Calculated properties

[r2SCAN] an N vacancy with added 2 F near the interface of Al2SiO5 on GaN(0001), 1.5 Å into the GaN from interface 1, the Ga face, (0001), of GaN against Al2SiO5 (remark: one site in one model; the defect moves or rebonds away from this site; includes a wider rearrangement of the stack; not checked against measurements): binding energy (positive if bound) relative to 2 separate atoms of interstitial F 5.1 Å into the GaN (Fermi level at the VBM of GaN) = 6.17 eV, binding energy (positive if bound) relative to 2 separate atoms of interstitial F 5.1 Å into the GaN (Fermi level at mid-gap of GaN) = 6.17 eV